Simulation summary

Q: What does r2SCAN give for the complex of substitutional Si_Al with off-centre F_Al in cubic Al (aluminum) (Fm3̄m, No. 225) (supercell of 108 sites, pair distance 3.27 Å, ideal sites 3.99 Å apart, 2 shared host neighbours, F with 3 neighbouring Al)?
A: The shortest F-Al distance is 1.93 Å and the displacement of F off the lattice site is 1.56 Å.